Calculated properties

| compound | symmetry | case | theory | remark | result | observed |
|---|---|---|---|---|---|---|
| trigonal HfTi<sub>3</sub>Si<sub>2</sub>C<sub>6</sub> | P3m1 | - | PBEsol | - | hole mass (harmonic mean over directions) 1.656 m_e | - |
| post-perovskite MgGeO<sub>3</sub> | - | (001)-plane biaxial strain: -0.5% | PBEsol | - | hole mass (harmonic mean over directions) 1.702 m_e; energy relative to the unstrained cell 0.716 meV/atom; mean in-plane stress, positive in tension -2.172 GPa | - |
| tetragonal Sn<sub>2</sub>TiO<sub>4</sub> | P4<sub>2</sub>/mbc | +3% uniaxial strain parallel to [110] | r2SCAN | - | hole mass (harmonic mean over directions) 0.932 m_e; energy relative to the unstrained cell 4.507 meV/atom; uniaxial stress, positive in tension 3.296 GPa | - |
| monoclinic BeZnSiGeAs<sub>4</sub> | C2 | C2 ordering | AK13 | - | hole mass (harmonic mean over directions) 0.264 m_e | - |
| tetragonal RbCdCl<sub>2</sub>Br | P4/mmm | - | r2SCAN+D3(BJ) | - | hole mass (harmonic mean over directions) 0.540 m_e | - |
| tetragonal KHBr<sub>2</sub> | I4/mcm | [001]–[100] shear strain: +4.5% | BEEF-vdW | - | hole mass (harmonic mean over directions) 1.274 m_e; energy relative to the unstrained cell 0.864 meV/atom; shear stress 0.204 GPa | - |
| orthorhombic BiSBr | Pnma | in the unit cell of BiSI | r2SCAN+D4 | doubtful | hole mass (harmonic mean over directions) 2.083 m_e | - |
| trigonal MgCd<sub>2</sub>Zn<sub>3</sub>Te<sub>6</sub> | P3m1 | - | PBEsol+D3(BJ) | - | hole mass (harmonic mean over directions) 0.224 m_e | - |
| wurtzite ZnTe | P6<sub>3</sub>mc | (10-10)-plane biaxial strain: -0.8% | LDA | - | hole mass (harmonic mean over directions) 0.203 m_e | unstrained ZnTe (phase not stated): hole mass = 0.6 m_e (directional geometric average mass) |
| monoclinic C<sub>13</sub>H<sub>11</sub>Br<sub>2</sub>N<sub>2</sub>Sb | Cm | (001)-plane biaxial strain: -0.8% | PBEsol | doubtful | hole mass (harmonic mean over directions) 5.852 m_e | - |
| YSCl | Pmmn | - | r2SCAN+D3(BJ) | doubtful | hole mass (harmonic mean over directions) 0.514 m_e | - |
| tetragonal Pb<sub>4</sub>MgS<sub>3</sub>Se<sub>2</sub> | I4mm | - | PBEsol | - | hole mass (harmonic mean over directions) 0.236 m_e | - |
| rhombohedral Ga<sub>4</sub>Y<sub>3</sub>N<sub>7</sub> | R3m | - | PBEsol | - | hole mass (harmonic mean over directions) 0.479 m_e | - |
| Y4In3GaO12 | P-1 | - | r2SCAN | doubtful | hole mass (harmonic mean over directions) 1.375 m_e | - |
| monoclinic MgSiN<sub>2</sub> | Cm | - | r2SCAN | doubtful | hole mass (harmonic mean over directions) 1.311 m_e | - |
| monoclinic BeCd<sub>2</sub>SSe<sub>2</sub> | Cm | - | SCAN | - | hole mass (harmonic mean over directions) 0.353 m_e | - |
| monoclinic HfSnPt<sub>2</sub>S<sub>8</sub> | P2/m | - | LDA | doubtful | hole mass (harmonic mean over directions) 1.301 m_e | - |
| rhombohedral PbB<sub>2</sub>ZrO<sub>6</sub> | R-3 | - | LAK | - | hole mass (harmonic mean over directions) 2.256 m_e | - |
| C26H18Se2 | P-1 | at 2 GPa | rVV10 | doubtful: the cell isn't fully relaxed | hole mass (harmonic mean over directions) 3.094 m_e | - |
| triclinic C<sub>7</sub>H<sub>5</sub>NO<sub>5</sub> | P-1 | (001)-plane biaxial strain: +0.75% | r2SCAN+D3(BJ)-ATM | doubtful | hole mass (harmonic mean over directions) 3.662 m_e | - |
| orthorhombic GaVO<sub>4</sub> | Cmcm | in the unit cell of AlVO<sub>4</sub> | HSE06 | doubtful | hole mass (harmonic mean over directions) 1.343 m_e | - |
| trigonal Pb<sub>5</sub>HgSe<sub>3</sub>Te<sub>3</sub> | P3m1 | - | EV93 | - | hole mass (harmonic mean over directions) 0.288 m_e | - |
| orthorhombic CS<sub>2</sub> | Cmce | at a pressure of 2 GPa | r2SCAN+D3(BJ) | doubtful: two programs disagree under rVV10 | hole mass (harmonic mean over directions) 0.896 m_e | - |
| orthorhombic Rb<sub>2</sub>FeSe<sub>2</sub> | Ibam | - | PBEsol | doubtful | hole mass (harmonic mean over directions) 1.611 m_e | - |